DFT results

When NiIr$_{7}$ (Fm$\bar{3}$m, no. 225) is calculated with DFT-HSE06, the net magnetic moment is 0.39 μB per atom.
When Ba6CoNi2Ge3 (Cm) is calculated with DFT-PBEsol, the net magnetic moment is 0.07 μB per atom.